compound  space group  system  functional  remark  surface energy per unit area [J/m^2]
smithsonite (ZnCO3)  R-3c  (10-14) surface  r2SCAN meta-GGA  -  0.49
Cu2BeGeS4  I-4  (112) surface  r2SCAN meta-GGA  may be polar  0.65
Ca16TiGe15O48  P-1  (01-1)-oriented surface  r2SCAN meta-GGA  -  1.38
Y4ZrN5  I4/m  (310)-oriented surface  r2SCAN meta-GGA  -  1.22
AgCuZnSnTe4  I-4  (100) surface  r2SCAN+rVV10  -  0.61
NbFeSb  F-43m  (110)-oriented surface, no spin  r2SCAN+rVV10  -  2.40
Sc5MgGa3  P6_3/mcm  (0001)-oriented surface  r2SCAN meta-GGA  -  1.41
Ba2Lu2O5  Ima2  (110)-oriented surface  r2SCAN meta-GGA  -  1.08
LuZnGaO4  R3m  (10-11)-oriented surface  r2SCAN meta-GGA  -  1.08
Fe8Ni  C2/m  (51-1) surface  r2SCAN meta-GGA  -  2.66
CuSi15B8P8  C2  (11-2)-oriented surface  r2SCAN meta-GGA  -  1.50
Pt17MoO36  P-3m1  (01-11) surface  r2SCAN+rVV10  -  1.50
Hf3V2Ge3  P6_3/mcm  (11-22)-oriented surface  r2SCAN meta-GGA  -  2.03
Mg3Te2Se  Cc  (33-1) surface  r2SCAN meta-GGA  -  0.42
Na2Zn(PO4)(OH)  P21/c  (011) surface  r2SCAN meta-GGA  -  0.57
ordered ZnTe0.25Se0.5S0.25  I-42m  (102)-oriented surface  r2SCAN meta-GGA  -  0.40